Calculated properties

the reaction Mo(NH)Cl4* + H* → Mo(NH)Cl3* + HCl* on Mo/N-terminated β-Mo2N(001) / harmonic transition-state theory on RPBE//rev-vdW-DF2 (remark: close to its periodic image, so may depend on the cell's size; only an estimate, as no saddle converged) / log10(k_f/s⁻¹) at 200 °C, per site at unit coverages -17.8 / log10(k_f/s⁻¹) at 300 °C, per site at unit coverages -12.0 / log10(k_f/s⁻¹) at 400 °C, per site at unit coverages -8.0
decomposition of adsorbed CH₂CCH to adsorbed CH₂C and adsorbed CH on the Co(0001) surface / harmonic transition-state theory on optB88-vdW//rev-vdW-DF2 (remark: the same calculation in rev-vdW-DF2 missed its lab check on barriers) / log10 of the rate constant of the forward reaction in s⁻¹ at 200 °C 2.4 / log10 of the rate constant of the forward reaction in s⁻¹ at 300 °C 4.3 / log10 of the rate constant of the forward reaction in s⁻¹ at 400 °C 5.6 / lg(k_rev/s⁻¹) at 300 °C, site-normalised, unit coverages 6.2
reaction CHCHCHCHCH* + O* → CHCHCCHCH* + OH* on the Ni(111) surface / harmonic transition-state theory on rev-vdW-DF2 (remark: this method missed its lab check on barriers) / log10(k_f/s⁻¹) at 200 °C, per site at unit coverages 2.1 / log10(k_f/s⁻¹) at 300 °C, per site at unit coverages 4.0 / log10(k_f/s⁻¹) at 400 °C, per site at unit coverages 5.4 / lg(k_rev/s⁻¹) at 300 °C, site-normalised, unit coverages 3.7
reaction IrCl(CO)₃* + B* → Ir(CO)₃* + BCl* on the Ir(111) surface / harmonic transition-state theory on optB88-vdW//rev-vdW-DF2 (remark: the same calculation in rev-vdW-DF2 missed its lab check on barriers) / log10(k_f/s⁻¹) at 200 °C, per site at unit coverages 6.5 / log10(k_f/s⁻¹) at 300 °C, per site at unit coverages 7.5 / log10(k_f/s⁻¹) at 400 °C, per site at unit coverages 8.3 / lg(k_rev/s⁻¹) at 300 °C, site-normalised, unit coverages -1.0
RhF₃* → RhF₂* + F* on Rh(111) / harmonic transition-state theory on optB88-vdW//rev-vdW-DF2 (remark: the same calculation in rev-vdW-DF2 missed its lab check on barriers; the saddle is mainly another motion than the bond's breaking) / log10 of the rate constant of the forward reaction in s⁻¹ at 200 °C 7.8 / log10 of the rate constant of the forward reaction in s⁻¹ at 300 °C 8.6 / log10 of the rate constant of the forward reaction in s⁻¹ at 400 °C 9.2 / lg(k_rev/s⁻¹) at 300 °C, site-normalised, unit coverages 7.8
decomposition of adsorbed CHCHCHCCHCH to adsorbed CHCHCHC and adsorbed C₂H₂ on the Ru(101̄1) surface / harmonic transition-state theory on r2SCAN+rVV10//rev-vdW-DF2 (remark: the same calculation in rev-vdW-DF2 missed its lab check on barriers) / log10 of the rate constant of the forward reaction in s⁻¹ at 200 °C 4.4 / log10 of the rate constant of the forward reaction in s⁻¹ at 300 °C 5.9 / log10 of the rate constant of the forward reaction in s⁻¹ at 400 °C 7.0 / lg(k_rev/s⁻¹) at 300 °C, site-normalised, unit coverages -0.9
decomposition of surface-bound SiF₂N(CH₃)₂ to surface-bound N(CH₃)₂ and SiF₂ on silicon-terminated tetragonal WSi₂(112) / harmonic transition-state theory on optB88-vdW//rev-vdW-DF2 (remark: the same calculation in rev-vdW-DF2 missed its lab check on barriers) / log10 of the rate constant of the forward reaction in s⁻¹ at 200 °C 6.5 / log10 of the rate constant of the forward reaction in s⁻¹ at 300 °C 7.7 / log10 of the rate constant of the forward reaction in s⁻¹ at 400 °C 8.5 / lg(k_rev/s⁻¹) at 300 °C, site-normalised, unit coverages 9.2
decomposition of surface-bound SiFN(CH₃)₂ to surface-bound N(CH₃)₂ and SiF on silicon-terminated tetragonal MoSi₂(112) / harmonic transition-state theory on r2SCAN+rVV10//rev-vdW-DF2 (remark: the same calculation in rev-vdW-DF2 missed its lab check on barriers; the surface itself rearranges) / log10 of the rate constant of the forward reaction in s⁻¹ at 200 °C 11.8 / log10 of the rate constant of the forward reaction in s⁻¹ at 300 °C 12.0 / log10 of the rate constant of the forward reaction in s⁻¹ at 400 °C 12.2 / lg(k_rev/s⁻¹) at 300 °C, site-normalised, unit coverages 11.6